At the PBE+U level, CdFe4O7 (C2/c) shows a ΔHf of -1.61 eV atom⁻¹.
According to PBE, polar orthorhombic HfO2 (Pca2_1) has a ΔHf of -3.44 eV atom⁻¹. When HfO2 (phase not stated) is measured, the formation enthalpy is -271 kcal/mol (298 K).
According to MACE-MPA-0 (machine-learned potential), SnGeSi2Se8 (Pmmm) has a ΔHf of -0.04 eV atom⁻¹.
According to r²SCAN, WMoS2Te2 (P-6m2) (remark: doubtful: it includes the strain energy of another functional's geometry) has a ΔHf of -0.43 eV atom⁻¹.
At the r²SCAN level, CoCu (P6_3/mmc) shows a ΔHf of 0.11 eV atom⁻¹.
At the PBE level, LiInS2 (P3m1) shows a ΔHf of -0.87 eV atom⁻¹.
At the r²SCAN level, Ge9C (Cm) (remark: doubtful: it includes the strain energy of another functional's geometry) shows a ΔHf of 0.21 eV atom⁻¹.
At the LDA level, Ta3Si5C8 (P-4) shows a ΔHf of 0.14 eV atom⁻¹.